Simulation summary

## clean Ru(0001), Ru atom (in C14H18Ru; bonded to H and 6 C, and to 3 Ru of the surface) of reacted Ru(EtCp)2 (rearranged), coverage 0.99 per nm²
r²SCAN ΔSCF on r²SCAN+rVV10 geometries results
remark: not checked against measurements; other products may be lower; less sure for a transition metal in a compound
core-level Ru 3d5/2 binding-energy shift (relative to Ru bonded to 10 C in gaseous Ru(EtCp)2, after adding the adsorbate-free surface's work function): -0.40 eV
initial-state part of the Ru 3d5/2 shift (relative to Ru bonded to 10 C in gaseous Ru(EtCp)2, after adding the adsorbate-free surface's work function): 2.33 eV
final-state (screening) part of the Ru 3d5/2 shift (relative to Ru bonded to 10 C in gaseous Ru(EtCp)2, after adding the adsorbate-free surface's work function): -2.73 eV

## clean Al(111), Ru atom (bonded to 4 O) of intact adsorbed RuO4, coverage 0.91 per nm²
PBEsol ΔSCF on r²SCAN+rVV10 geometries results
remark: not checked against measurements; at best metastable, as a reacted form is lower; less sure for a transition metal in a compound
core-level Ru 3d5/2 binding-energy shift (relative to Ru bonded to 4 O in gaseous RuO4, after adding the adsorbate-free surface's work function): -8.97 eV